At the r2SCAN level, a Si vacancy with added 3 H near the interface of pseudomorphic Si0.75Ge0.25 on Si(001) (Si0.75Ge0.25 side of interface 1, d = 3.4 Å) (remark: one site in one model; a nearby site is lower; a lower state of another sort isn't counted; not checked against measurements) shows a total binding energy with respect to 3 isolated H atoms (positive = stable), with the charge state held at 0 of 8.88 eV, a total binding energy with respect to 3 isolated H atoms (positive = stable), with the charge state held at -1 of 8.83 eV and a binding energy vs. 3 free H atoms (bound if > 0), Fermi energy at the valence-band maximum of Si0.75Ge0.25 of 8.88 eV.

At the HSE06 level, a V_Si-3H complex near the HfO2/Si(001) interface (3.1 Å below the upper HfO2/Si(001) interface (interface 1), in the Si) (remark: one site in one model; not checked against measurements) shows a total binding energy with respect to 3 isolated H atoms (positive = stable), with the charge state held at -1 of 8.72 eV and a binding energy of 3 H atoms with respect to free atoms, positive for bound, Fermi level at the Si conduction-band edge of 8.53 eV.

At the r2SCAN level, a Si vacancy with added 3 H near the interface of SiO2 on Si0.75Ge0.25(001) strained to Si (3.5 Å into the Si0.75Ge0.25 from interface 1) (remark: one site in one model; a nearby site is lower; a lower state of another sort isn't counted; includes a wider rearrangement of the stack; not checked against measurements) shows a total binding energy with respect to 3 isolated H atoms (positive = stable), with the charge state held at 0 of 9.13 eV, a total binding energy with respect to 3 isolated H atoms (positive = stable), with the charge state held at -1 of 9.02 eV, a binding energy vs. 3 free H atoms (bound if > 0), Fermi energy at the valence-band maximum of Si0.75Ge0.25 of 9.13 eV and an E_b(3 H), free-atom reference, positive if bound, E_F = E_VBM + E_g/2 of Si0.75Ge0.25 of 9.08 eV.